Calculated properties

Compound & Symmetry & Functional & Theoretical band gap [eV] \\
\hline
Cs₂GeSn & I4̄c2 & HSE06 & 1.32 \\
Ge₃InKSi₂ & Cmc2₁ & HSE06 & 0.21 \\
Sr3Ca6Sn2GeS12 & P3m1 & HSE06 & 1.45 \\
Ti2VWC4 & P2/m & r²SCAN & 0.00 \\